r2SCAN predicts that the Cu$_3$Th$_2$(010) surface in Cmcm, no. 63 has an energy of adsorption of OH (r²SCAN meta-GGA) of -2.19 eV, an adsorption energy E$_{ads}$ of Cl at the r2SCAN level of -2.80 eV and an E$_{ads}$(Cl) − E$_{ads}$(OH) (r²SCAN) of -0.601 eV. r2SCAN gives the (110) surface of Mg4Ag5In in P4/mmm a surface energy of 0.83 J/m². r2SCAN gives Pt$_3$Zr$_5$ in P6$_3$/mcm, no. 193 a V/N of 19.9 Å^3/atom. r2SCAN gives Al$_7$CuLa$_2$ in P4mm, no. 99 a density of 4.33 g/cm^3, a signed distance to the hull of all other phases (positive above) of -2 meV per atom, a crystal binding energy relative to isolated atoms of 4.15 eV/atom and a density of states at the Fermi level of 0.27 per eV per atom. r2SCANh predicts that Ag16CdBe7Ge8S32 in I-4 has a density of 4.53 g/cm^3 and a signed distance to the hull of all other phases (positive above) of 6 meV per atom. r2SCAN gives BiY$_2$ in I4/mmm, no. 139 an E$_f$ of -0.74 eV/atom. r2SCAN predicts that Zr30GaSn18Si5 in R-3m has a shear elastic modulus of 79 GPa and an elastic modulus of 193 GPa. r2SCAN predicts that Nb$_2$P$_4$O$_{15}$ in P2$_1$, no. 4 has a net spin moment of 0.00 Bohr magnetons per atom.